| Compound | Case | Method | Remark | Energy of reaction with all species adsorbed separately [eV] |
|---|---|---|---|---|
| the reaction CH3CH2OH* + Cl* → CH3CH2O* + HCl* on Ir(111) precovered with 7.8 Cl per nm² | 1.03 nm² cell | optB88-vdW//rev-vdW-DF2 | not checked against measurements; the layer rearranges into a higher form than its reference, and a lower one may exist; the search may have missed a lower arrangement of the layer | 0.96 |